Q: What does PET-OMat-S (machine-learned potential) give for cubic dicalcium plumbide in Fm-3m?
A: The lowest optical phonon at the zone centre (negative if imaginary) is 120.2 cm⁻¹, the mean lattice thermal conductivity at 300 K is 2.774 W/(m K) and the mean lattice thermal conductivity at 300 K with a single isotope of each element is 2.796 W/(m K).